compound, space group, system, functional, remark, result
Al₆GaAs₆Sb, #8, "neutral Al antisite on the As site (site 2 of 6), 42 atoms per supercell, pure elements as reference", DFT (PBEsol), doubtful, energy of formation 3.59 eV
CuPdMg₃, #63, -, DFT (PBEsol), without LO-TO splitting, highest Γ-point phonon frequency 288 1/cm
CdSr₂O₃, #164, "(112̄0) face, 10.6 Å thick", MS-B86bl, -, EA 1.63 eV
SnNb₄C₂P, #187, "Bi on the Sn site, 1/4 substitution", PET-MAD-S 1.6 (machine-learned potential), -, substitutional energy 0.76 eV
Rh₂IrVY₂, #12, -, DFT-LDA, -, D(E) averaged from about 0.4 eV below to about 0.4 eV above EF 0.630 states/eV per atom
InNbHfC, #164, "(112̄0) face, 8.1 Å thick", DFT (PBEsol), -, D(E) averaged from about 0.2 eV below to about 0.2 eV above EF 0.667 states/eV per atom
ZnCdMgS₃, #44, "(100) face, 7.9 Å thick", hybrid DFT (HSE06), -, mean NN distance 2.373 angstrom; film thickness t from the outermost nuclear positions 6.345 angstrom; smallest interatomic separation 2.296 angstrom
Zn₃Ni₇, #12, "Al on the Ni site (site 2 of 4), x_Al = 14.3%", optB88-vdW, -, D(E) averaged from about 0.4 eV below to about 0.4 eV above EF 0.849 states/eV per atom; net magnetic moment of the simulation cell (spin only) 0.002 Bohr magnetons; highest spin moment of any atom 0.001 Bohr magnetons
AlSc₃YN₅, #44, -, DFT (r2SCAN), -, theoretical band gap 0.67 eV
SnSc₆MgN₈, #111, "Si on the N site (next to 1 Mg and 3 Sc), 1/16 substitution", DD-PBE0, -, theoretical electronic gap between occupied and empty levels 1.075 eV; net magnetic moment of the simulation cell (spin only) 1 Bohr magnetons; highest spin moment of any atom 0.302 Bohr magnetons
cubic double perovskite strontium aluminum niobate, -, "Lu on the Sr site, 1/8 substitution", HLE16, doubtful, net magnetic moment of the simulation cell (spin only) 1.004 Bohr magnetons
BiFr₃, #225, "(110) face, 6.6 Å thick", BEEF-vdW, doubtful: it includes the strain energy of another functional's geometry, E_surf 0.09 J/m2